formula & system & theory & remark & bond length O-H [Å] & bond length O-Si [Å] & bond length O-Al (to the adsorbate) [Å] \\
\hline
dried amorphous SiO2, with strained, exposed Si and 1.4 free OH per nm² & surface O atom (bonded to H and Si, and to Al of the adsorbate; 0.4 Å below the adsorbate-free surface's top heavy atom) beside intact adsorbed AlMe2(OiPr), coverage 0.69 per nm² & r2SCAN+rVV10 & one small patch, and a learned potential made the glass; the surface is metastable, as it has a lower form; at best metastable, as a reacted form is lower & 0.97 & 1.71 & 1.93 \\